Computed values

formula, space group, system, theory, remark, lowest zone-centre optic mode frequency (negative when imaginary) [cm-1]
cubic SrTiO3, Pm-3m, -1.2% uniaxial strain along [111], LDA, doubtful, 57.32
Ge3Si, P-6m2, -, LDA, -, 52.37